r2SCAN predicts that the ZrTiAg (001) surface (space group P4/nmm) has a surface energy of 1.44 J/m².

r2SCAN gives the (110) surface of WNi3 (space group I4/mmm) (no spin) a surface energy of 3.05 J/m².